Computed values

With SevenNet-0 (machine-learned potential), we obtain for Ti3PbO [Cmcm, no. 63] (remark: doubtful: it relaxed to a cell whose proportions differ from the given one's by over 8%) a lowest optical phonon at the zone centre (negative if imaginary) of 46.59 cm⁻¹.

With PET-MAD-S 1.6 (machine-learned potential), we obtain for LaAg2AlPb [I41/amd, no. 141] a shear modulus (Hill average) of 26.72 GPa, a Young's modulus (Hill average) of 71.52 GPa, a highest zone-centre vibration of the computed cell of 307.2 cm⁻¹, an energy relative to the P4/mmm order of -15.08 meV/atom, a Poisson's ratio (Hill average) of 0.339 and a longitudinal speed of sound in a polycrystal of 3.615 km/s.

Calculations on Ca2MgRu2 [Immm] with hybrid DFT (HSE06) yield a lowest optical phonon at the zone centre (negative if imaginary) of 91.22 cm⁻¹.

With DFT (r2SCAN), we obtain for V4MoIr5 [P4/mmm] a density of 15.04 g/cm³, a mean distance to the nearest neighbour of 2.670 Å, a lattice constant a of 2.744 Å, a lattice constant c of 18.49 Å and a mean distance from the Mo site to its 12 nearest neighbours of 2.750 Å.

With PET-OMat-S (machine-learned potential), we obtain for TiMn4Mo [F-43m] a volume of 12.5 Å³ per atom.

With DFT (r2SCAN), we obtain for Ni2ZrSnO6 [R3] (spins alternating (0001) planes) a density of 6.304 g/cm³ and a mean distance to the nearest neighbour of 2.041 Å.

With EAM (force field), we obtain for CoPtPdNi5 [P4/mmm, no. 123] (-1% [110] uniaxial strain) a volume of 11.8 Å³ per atom.

With MACE-MPA-0 (machine-learned potential), we obtain for Hf4CN2 [P1, no. 1] a volume of 13.7 Å³ per atom.